First-principles data

crystal  space group  case  method  remark  energy relative to the Pm order with 33% unlike pairs [meV/atom]
Ge4 S1 Se1 Te2  Pm  Pm site ordering, fraction of unlike pairs = 17%  DFT (LDA)  doubtful: it includes the strain energy of another functional's geometry  1.477